Computed values

A neutral Au monovacancy (12-fold site) in Au6Mg (space group P4/mmm, tetragonal) (28-atom host supercell, Mg-rich regime) was studied in HSE (remark: doubtful: it includes the strain energy of another functional's geometry), where its ΔEf equals 0.29 eV.

A neutral Se vacancy (site 2 of 5) in W3MoSe5Te3 (space group P1) (24-atom cell, from the pure elements) was studied in MS2 (remark: doubtful: it includes the strain energy of another functional's geometry), where its ΔEf equals 3.32 eV.

Within DFT-LDA, a neutral Al-on-Na antisite in NaAlP2S6 (space group Fdd2) (40-atom cell, from the pure elements) (remark: doubtful: it includes the strain energy of another functional's geometry) is found to have a ΔEf of 2.80 eV.

A neutral Co vacancy in Rh9Co2Zn (space group P4/mmm) (48-atom cell, from the pure elements) was studied in GGA-PBEsol, where its ΔEf equals 1.95 eV.

Within LAK, a neutral N interstitial defect in Zn4Mg8Sr (space group I4/mmm, tetragonal) (52-atom simulation cell, with respect to the elemental phases) (remark: doubtful: it includes the strain energy of another functional's geometry) is found to have a ΔEf of -1.42 eV.

Within MS-PBEl, a neutral Ga-on-Hf antisite (site 2 of 2) in Hf4GaAsN2 (space group P-6m2) (32-atom cell, from the pure elements) (remark: doubtful: it includes the strain energy of another functional's geometry) is found to have a ΔEf of 3.05 eV.

Within r²SCAN, a neutral Sc interstitial in Sc2C (space group R-3m, rhombohedral) (36-atom host supercell, Sc-rich regime) is found to have a ΔEf of 3.68 eV.

Within r²SCAN, a neutral He interstitial in YbCd2Sb2 (space group P-3m1) (30-atom cell, from the pure elements) is found to have a ΔEf of 0.40 eV.